DFT results

[rSCAN] RuPt in P4/mmm, No. 123: density of states N(E) averaged over approximately EF ± 0.2 eV = 1.343 states/eV per atom, Fermi velocity averaged over the Fermi surface = 5.065 10⁵ m/s
[vdW-DF2] ScZrBi in P4/nmm, No. 129: density of states N(E) averaged over approximately EF ± 0.2 eV = 1.031 states/eV per atom
[HSE12s] MnP-type NiSi in Pnma, +1.5% biaxial strain in the (001) plane (remark: doubtful: it relaxed to a cell whose proportions differ from the given one's by over 8%): density of states N(E) averaged over approximately EF ± 0.2 eV = 0.198 states/eV per atom, strain energy per atom = 5.364 meV/atom, avg. in-plane stress (+ = tension) = 4.721 GPa
[HSEsol] Fe4PdPt3 in I4/mmm, No. 139: density of states N(E) averaged over approximately EF ± 0.2 eV = 0.426 states/eV per atom, spin polarization near EF = -51.58 %, largest local magnetic moment (spin contribution) = 3.474 μ_B
[BLYP] Sc2AgGa3 in Pmm2, No. 25: density of states N(E) averaged over approximately EF ± 0.2 eV = 0.614 states/eV per atom
[DFT-LDA] TaMo2C in P63/mmc: density of states N(E) averaged over approximately EF ± 0.2 eV = 0.763 states/eV per atom
[HSEsol] WPd2 in Immm, No. 71: density of states N(E) averaged over approximately EF ± 0.2 eV = 0.399 states/eV per atom, Fermi velocity averaged over the Fermi surface = 6.737 10⁵ m/s, GH = 129.0 GPa, isotropic Young's modulus in the Voigt–Reuss–Hill (VRH) scheme = 336.9 GPa, VRH Poisson's ratio = 0.305, polycrystalline longitudinal elastic wave velocity vl = 5.491 km s⁻¹
[DFT (PBEsol)] ScCu4In in F-43m, No. 216, +1.6% strain applied along the [001] axis: density of states N(E) averaged over approximately EF ± 0.2 eV = 0.112 states/eV per atom, strain energy per atom = 1.629 meV/atom, uniaxial normal stress (compression negative) = 2.294 GPa